Calculated properties

adsorbate-free (111) surface of CoSi2 with Si/Co/Si as its top three atomic layers, C atom (bonded to 3 H and C) of intact adsorbed EtCOOH, adsorbate coverage of 0.91 per nm²; r²SCAN ΔSCF on r²SCAN+rVV10 geometries (remark: not checked against measurements; at best metastable, as a reacted form is lower; the hole is probably overscreened in this small cell; a charge-transfer final state, so the main line may lie higher); C 1s binding energy plus adsorbate-free surface work function, minus the 1s binding energy of C bonded to 3 H and C in gaseous propionic acid: 0.03 eV; final-state (screening) part of the C 1s shift (relative to C bonded to 3 H and C in gaseous EtCOOH, after adding the adsorbate-free surface's work function): -1.43 eV